Calculations on Sr<sub>3</sub>PtN<sub>2</sub>S<sub>2</sub> [Cm, #8] with r2SCAN yield a largest local moment of 0.32 μB, a μ_0M_s of 0.01 T, a modulus of the electron spin polarization P(E<sub>F</sub>) of 5 % and an E(lowest non-FM order) − E(FM) of 9 meV per magnetic atom.

With r2SCAN, we obtain for Ti<sub>2</sub>Ga<sub>2</sub>N [R-3m, #166] a cell volume per atom of 14.0 Å3/atom.

With r2SCAN+U, we obtain for SrZnNiO<sub>3</sub> [Pmmn, #59] a ρ of 5.94 g/cc and a decomposition energy (negative if stable) of 60 meV/atom.

With r2SCAN, we obtain for ScRuN [Amm2] a cell volume per atom of 12.3 Å3/atom.

Calculations on CoTiN [P4/nmm, #129] with PBEsol yield a cell volume per atom of 9.9 Å3/atom.

Calculations on CaScO<sub>2</sub> [R-3m, #166] with r2SCAN yield an E<sub>form</sub> of -3.14 eV atom⁻¹.

Calculations on ScHf(CN<sub>2</sub>)<sub>2</sub>N [P-1, #2] with r2SCAN+rVV10 yield a magnetization M of 0.00 μB/atom.

Calculations on Th5Pt4Cd [Pmmm] with HSE06 yield a theoretical band-gap energy of 0.00 eV.

With r2SCAN, we obtain for SrMg2Ge [P4/nmm] an E<sub>form</sub> of -0.28 eV atom⁻¹.

With r2SCAN, we obtain for Ca<sub>2</sub>Cu<sub>5</sub>N<sub>3</sub> [Amm2, #38] (remark: the magnetic order is undecided) a magnetization M of 0.01 μB/atom.

With r2SCAN+rVV10, we obtain for Ba3Mn4Zn3As4Te4 [I-4m2] a ρ of 5.77 g/cc, a decomposition energy (negative if stable) of 31 meV/atom and a crystal binding energy relative to isolated atoms of 3.60 eV atom⁻¹.

With r2SCAN, we obtain for manganese thiogallate [Pna2<sub>1</sub>, #33] a largest local moment of 4.21 μB, a μ_0M_s of 0.00 T and an E(lowest non-FM order) − E(FM) of -7 meV per magnetic atom.